| Crystal | Space group | Method | Remark | Energy of mixing ΔE_mix (reference states: V2CAs2 and V2CP2, both in space group R-3m) [meV per atom] |
|---|---|---|---|---|
| monoclinic V4C2AsP3 | No. 6 | rVV10 | doubtful: the cell and its end members may not have kept one structure | 28.64 |